First-principles data

rev-vdW-DF2 gives AlI3 adsorbed on Al-terminated θ-CuAl2(001) precovered with 2.2 dmap per nm² (1.83 nm² cell, dmap: 1-dimethylamino-2-propoxide) (remark: this method missed its lab check on clean surfaces; the surface itself rearranges) an energy of adsorption (negative = exothermic) of -2.06 eV. r2SCAN ΔSCF gives Hf on Ga's site next to In on Ga's site in beta-Ga2O3 in C2/m (charge +1, on the Ga site with 6 O at 1.94 to 2.07 Å, atom: In with 6 O at 2.06 to 2.23 Å, part of the defect) (remark: such values missed their lab check, which had only other elements) an In 3d core-level binding energy shift relative to substitutional In on the Ga site in charge state 0 of 0.43 eV, an In 3d BE shift due to initial-state effects, relative to the In-on-Ga defect at q = 0 of 0.44 eV and a core-hole screening contribution to the In 3d binding-energy shift with respect to substitutional In_Ga with charge 0 of -0.01 eV. RPBE//rev-vdW-DF2 gives SiH4 adsorbed on Si-terminated C54-TiSi2(111) precovered with 3.9 (Cp) per nm² (1.82 nm² cell) (remark: the same calculation in rev-vdW-DF2 missed its lab check on clean surfaces; the layer has a lower arrangement that the search missed) an energy of adsorption (negative = exothermic) of 0.15 eV. HSE06 ΔSCF on r2SCAN+rVV10 geometries gives a surface Ga atom (bonded to 3 N, and to C of the adsorbate; 0.1 Å above the adsorbate-free surface's top heavy atom; one of 2 alike) beside reacted GaMe3 (split into CH3Ga (on Ga and N) and 2 × CH3 (on Ga)) on bare GaN(10-10) (coverage 1.01 per nm²) (remark: its lab check passed, but had no case like this; its calibration, in a metal, may not carry over; other products may be lower) a Ga 2p3/2 core-level binding energy (CLBE, from the surface's pre-adsorption vacuum level, aligned to one measured peak) of 1121.49 eV. rev-vdW-DF2 gives the band of the bend of CH bonded to two C (mixed with the bend of CH bonded to two C and Ru; bend of CH bonded to Al and two C; the 2nd highest in wavenumber of 6 such; one mode per cell) at the reacting site after the step RuCp2 → Ru(C5H5)* + C5H5* on clean Al(111) surface (1.1 nm² per periodic cell) (remark: not checked against measurements; the product may have lower forms) an IR intensity per cell from the dynamic dipole normal to the surface of 0.0 km/mol. HISS predicts that a V_S–O complex near the a-Al2O3/1L-MoS2 interface (1.5 Å from interface 1 in monolayer MoS2) (remark: one site in one model; not checked against measurements) has a passivation reaction energy (exothermic negative), exchanging atoms with O2 gas molecules, Fermi level at mid-gap of monolayer MoS2 of -4.14 eV and a passivation reaction energy (negative if exothermic) from H2O, releasing H2 (Fermi level at mid-gap of monolayer MoS2) of -1.38 eV. PBEsol ΔSCF on r2SCAN+rVV10 geometries predicts that a surface O atom (bonded to 2 Ta, and to Ti of the adsorbate; 2.6 Å below the adsorbate-free surface's top heavy atom) beside the adsorbed product of the step O-Ti(OiPr)3* + H2O → O-Ti(OH)(OiPr)2* + iPrOH (earlier: Ti(OiPr)4 binds at O-H and loses OiPr as iPrOH) on amorphous Ta2O5 with 4.7 OH per nm² (coverage 0.79 per nm²) (remark: its lab check passed, but had no case like this; one small patch, and a learned potential made the glass; the surface is metastable, as it has a lower form; the product may have lower forms) has an O 1s core-level binding energy (CLBE, from the surface's pre-adsorption vacuum level, aligned to one measured peak) of 535.55 eV and an O 1s CLS relative to the substrate component of 0.21 eV. HISS + transition-state theory with r2SCAN prefactors gives oxygen vacancy in amorphous indium–niobium oxide (In:Nb atomic ratio 5:1) (site-averaged value) (remark: a learned potential made the glass; not checked against measurements; leaves out hops that are too fast for the theory, which lowers the mean) a base-10 logarithm of the transition-state-theory rate (per second) for the lowest-barrier vacancy hop, q = +2, 100 °C of 4.1, a base-10 logarithm of the transition-state-theory rate (per second) for the lowest-barrier vacancy hop, q = +2, 250 °C of 6.0 and a base-10 logarithm of the transition-state-theory rate (per second) for the lowest-barrier vacancy hop, q = +2, 400 °C of 7.5. DFT-PBEsol gives the band of the rock of CH3 bonded to N (mixed with the rock of CH3 bonded to C; rock of CH2 bonded to C and N; the higher in wavenumber of 2 such; 3 modes per cell) at the reacting site after the step N-H* + Hf(NEtMe)4 → N-Hf(NEtMe)3* + HNEtMe on fully passivated Si(100)-2×1 with one NH2 on each dimer atom along one side of the row and one H on each along the other (1.2 nm² per periodic cell) (remark: the product may have lower forms) an intensity-weighted harmonic frequency ΣI_iω_i/ΣI_i of 1176 cm^-1. r2SCAN+rVV10 gives La/Na-substituted CaTiO3 in the perovskite structure (1 Ca-site La and 1 Ca-site Na per 8 f.u.) (lowest-energy configuration found, zero stress, space group Pm) (remark: not checked against measurements) an average distance from Ti to its bonded neighbors of 1.948 Å, a length of the shortest bond to any titanium atom of 1.870 Å, an ECN of Ti of 5.9, a maximum Ti displacement from the ideal position of 0.10 Å and a maximum O displacement from the ideal position of 0.47 Å. r2SCAN+rVV10//rev-vdW-DF2 gives the AlHI* → AlH* + I* step on a η2-CuAl(001) slab with Al/Cu termination, Miller indices referred to axes b < c < a (remark: this method puts whole depositions too far uphill) a reaction energy with each species adsorbed separately of -0.02 eV. DD-PBE0 on HSE06 geometries predicts that As on Si's site next to Si on C's site in 4H-SiC in P63mc (4H polytype, charge 0, spin 1/2, on the hexagonal site of C and the quasi-cubic site of Si, about Cs symmetry, nucleus: C with 3 Si at 1.87 to 1.88 Å and 1 As at 1.97 Å, 1.97 Å from the atom with the most spin, mean of 2 alike) (remark: this charge is never the stable one) has an A_iso(¹³C) of 69.6 MHz, an axial component b of the carbon-13 hyperfine tensor (A∥ = a + 2b) of 9.16 MHz and an integrated spin magnetization in the atom's Voronoi volume of 0.109 electrons. DFT-HSE06 predicts that interstitial O near the HfO2/Si(001) interface (0.7 Å into the Si from interface 1, the upper (001) face of Si against HfO2, bonded to 2 Si at charge 0, bonded to 1 Hf + 2 Si at charge -2) (remark: one site in one model; a metastable level; not converged with the cell's size; this method missed its lab check) has a (-1/-2) charge transition level above the Si VBM of 0.46 eV, a thermodynamic transition level (-1/-2), energy below the conduction band minimum of Si of 0.66 eV, an E(-1/-2) − E_V, with E_V of amorphous HfO2 of 2.64 eV and an E_CBM(a-HfO2) − ε(-1/-2) of 2.91 eV. RPBE gives F diffusion along the Σ17 (530)[001] symmetric tilt grain boundary in bcc W (remark: the same calculation in r2SCAN missed its lab check) a sum of migration energy along [001] and any defect formation energy of 0.62 eV, a sum of migration energy along [3-50] and any defect formation energy of 1.68 eV, an activation energy in the easiest direction minus the bulk value of -0.52 eV and a minimum Q_gb plus segregation energy, relative to lattice diffusion of -3.32 eV. HSE06 on r2SCAN geometries predicts that AlP (F-43m) with O on 3.12% of the P sites (7.6×10²⁰ cm⁻³) (periodic array of neutral dopants, at the undoped r2SCAN lattice, site symmetry 3m, no spin-orbit coupling) (remark: not checked against measurements) has a change in energy on doping of the lowest minority-spin level arising from the splitting of the conduction band edge of -0.229 eV, a spectral wt. (lowest CB-edge sublevel, minority spin) of 21 %, a doping-induced conduction-band-edge shift ΔE_c for the second-lowest split component (minority spin) of 0.048 eV, a host CBM character of the second-lowest CBM-derived minority-spin level of 65 %, a third-lowest conduction band edge sublevel shift on doping (minority spin) of 0.471 eV and a spectral weight of level 3 (third-lowest in energy) of the split conduction band edge, minority spin of 12 %. RPBE ΔSCF on r2SCAN+rVV10 geometries predicts that a surface Ru atom (bonded to 9 Ru, and to Si of the adsorbate; level with the adsorbate-free surface's top heavy atom) beside the adsorbed product of the step SiCl4 → SiCl3* + Cl* on clean Ru(0001) surface (0.99 nm⁻² coverage) (remark: its lab check passed, but had no case like this; the product may have lower forms) has a BE(Ru 3d5/2) relative to the Fermi edge with single-line experimental calibration of 279.69 eV and a Ru 3d5/2 CLS relative to the substrate component of -0.30 eV.